Q: What does DFT-HSE06 give for a Si vacancy near the interface of HfO2/SiO2 on Si(001) (1.7 Å into the Si from interface 1, the upper (001) face of Si against SiO2, at a site bonded to 4 Si) (remark: one site in one model; includes a wider rearrangement of the stack; this method missed its lab check)?
A: The defect level (0/-1) above E_V of silicon is 0.65 eV, the trap level depth E_c − E_t for the 0/-1 transition, relative to E_c of silicon is 0.48 eV, the 0/-1 CTL referenced to the VBM of amorphous SiO2 is 4.60 eV, the E_CBM(a-SiO2) − ε(0/-1) is 2.87 eV, the 0/-1 CTL referenced to the VBM of amorphous HfO2 is 3.85 eV and the E_CBM(a-HfO2) − ε(0/-1) is 1.71 eV.

Task: estimate the HISS result for N on Si's site with added H near the interface of Si3N4 on Si(001) (2.1 Å into the Si from interface 1) (remark: one site in one model; a metastable level in HSE06; includes a wider rearrangement of the stack; the same calculation in HSE06 missed its lab check).
Answer: defect level (+2/+1) above E_V of silicon 0.10 eV